Simulation summary

| Formula | System | Method | Remark | Result |
|---|---|---|---|---|
| Gd,Ga-codoped polar orthorhombic (Pca2_1) Hf<sub>0.5</sub>Zr<sub>0.5</sub>O<sub>2</sub> with Gd on 3.12% and Ga on 3.12% of the cation sites and compensating vacancies on 1.56% of the O sites | stress-free, one quasi-random Hf15Zr15GdGaO63 cell | r2SCAN+rVV10 | - | mean Born effective charge on Gd atoms 4.04 e; mean Born effective charge on Hf atoms 5.23 e; mean Born effective charge on Zr atoms 5.29 e; mean Born effective charge on Ga atoms 3.44 e; mean Born effective charge on O atoms -2.62 e |
| tetragonal (P42/nmc) ZrO2 with Gd on 6.25% of the cation sites, Ce on 3.12% of the cation sites and compensating vacancies on 1.56% of the O sites | stress-free, one quasi-random Zr29Gd2CeO63 cell | r2SCAN+rVV10 | - | mean Born effective charge on Gd atoms 4.08 e; mean Born effective charge on Zr atoms 5.43 e; mean Born effective charge on Ce atoms 5.36 e; mean Born effective charge on O atoms -2.71 e |
| t-phase (P42/nmc) ZrO<sub>2</sub> with Gd and Si dopants on 12.5% and 6.25% of the cation sites and compensating vacancies on 3.12% of the O sublattice | stress-free, one quasi-random Zr26Gd4Si2O62 cell | r2SCAN+rVV10 | the tetragonal cell is distorted, and is tetragonal only on average | mean Born effective charge on Gd atoms 4.05 e; mean Born effective charge on Zr atoms 5.35 e; mean Born effective charge on Si atoms 3.80 e; mean Born effective charge on O atoms -2.63 e |
| tetragonal (P42/nmc) phase of Hf<sub>0.5</sub>Zr<sub>0.5</sub>O<sub>2</sub> doped with Gd on 12.5% of cation sites, with 3.12% of the O sites vacant for charge compensation | stress-free, one quasi-random Hf14Zr14Gd4O62 cell | r2SCAN+rVV10 | the tetragonal cell is distorted, and is tetragonal only on average; nearer to cubic than to tetragonal | mean Born effective charge on Gd atoms 4.06 e; mean Born effective charge on Hf atoms 5.24 e; mean Born effective charge on Zr atoms 5.35 e; mean Born effective charge on O atoms -2.65 e |